NiCu2Al3 (space group P4/mmm)
functional: GGA-PBEsol
mean atomic volume: 12.4 Å³ per atom

Ga3PAs2 (space group I-4m2)
functional: SevenNet-0+D3(BJ) (machine-learned potential)
mean atomic volume: 21.9 Å³ per atom

SnSi2 (space group Pm)
functional: PET-MAD-S 1.6 (machine-learned potential)
mean atomic volume: 24.6 Å³ per atom

ordered SrAuIn0.5Ga2.5 (space group C2)
functional: GGA-PBEsol
mean atomic volume: 21.5 Å³ per atom